DFT results

Within PBE0, an oxygen divacancy (VO–VO) in ferroelectric orthorhombic hafnia is found to have a metastable (−/0) acceptor level above the valence band of 5.58 eV and a metastable (2−/−) double acceptor level above the valence band of 5.58 eV.